Simulation summary

CO2 in No. 166, at 0.5 gigapascals; rVV10; median of the energy distribution of optical transitions 8.989 eV
Hf4TiN4 in No. 87; MACE-MPA-0 (machine-learned potential); shear modulus (VRH average) 124.2 GPa; Hill Young's modulus E_H 315.6 GPa; elastic modulus C11 358.9 GPa; elastic modulus C12 158.7 GPa; elastic modulus C13 136.6 GPa; elastic modulus C33 492.3 GPa
Hf3TiBi2As2 in P3m1; PET-OMAD-S (machine-learned potential); lowest Γ-point phonon frequency excluding acoustic modes (imaginary reported as negative) 67.12 cm^-1
Ni3GeTe2 in P63/mmc; vdW-DF3-opt2; density of states within about 0.4 eV of the Fermi energy 0.601 states/eV per atom